Calculated properties

DFT-r2SCAN predicts that K4NiPdSe4 in C2/m has a volume of 26 Å³ per atom.
HSE03 predicts that tetragonal MnCo₂Pd₉ in P4/mmm has a volume of 15 Å³ per atom.
DFT-r2SCAN gives RaAgSH in P4/nmm a mean electron mass of 0.27 electron masses.
optB88-vdW gives tetragonal GaBN₂ in P4̄m2 a volume of 9 Å³ per atom.
DFT-HSE06 predicts that Rb2SnH5F in I4mm has a calculated smallest direct gap of 3.217 eV and a median energy of the optical transitions of 8.736 eV.
DFT-r2SCAN predicts that hexagonal Hf₄AuCuC₂ in P6̄m2 has a density of states within about 0.2 eV of the Fermi level of 0.664 states/eV per atom.
DFT-HSE06 predicts that TaPtSi in Pnma (+1.5% biaxial strain in the (001) plane, other dimensions held) has a calculated band gap of 0.0 eV.
r²SCAN0 predicts that orthorhombic Pb₃SeTe₂ in Immm has a calculated smallest direct gap of 1.657 eV.
DFT-PBEsol gives trigonal NaRhS₂ in P3̄m1 (remark: without LO-TO splitting) a top optical phonon of 327 cm⁻¹.
revTPSS gives tetragonal CrPt₄ in I4/m (remark: not the ground state) a density of states within about 0.2 eV of the Fermi level of 1.416 states/eV per atom, a spin polarisation near the Fermi level of 30.55 % and a largest spin moment on one atom of 2.733 μB.
In experiments on PbSiO3 (P2/c), the formation enthalpy is -273.83 kcal/mol (alamosite). DFT-PBEsol gives monoclinic lead metasilicate in P2/c an energy of formation of -2.2 eV per atom.
DFT-r2SCAN predicts that CrNi3Al2 in Cmmm (spins parallel) (remark: doubtful) has a volume of 12 Å³ per atom.
DFT-r2SCAN gives tetragonal RhNi₃Al₄ in P4/mmm a density of states within about 0.2 eV of the Fermi level of 0.501 states/eV per atom, a shear modulus (Hill average) of 77.10 GPa, a Young's modulus (Hill average) of 203.0 GPa, an elastic constant C11 of 226.2 GPa, an elastic constant C12 of 166.6 GPa and an elastic constant C13 of 158.6 GPa.
HSE06@PBE gives Mo4Te7Se in Cm (-3.6% biaxial strain in the (100) plane) a calculated band gap of 1.0 eV.
mBEEF gives rhombohedral La₆IrO₁₂ in R3̄ ((0001)-plane biaxial strain: +3%) a net moment of 0.2 μB per atom.
DFT-PBEsol predicts that Hg2Ge2SeS in P21/m has a volume of 24 Å³ per atom.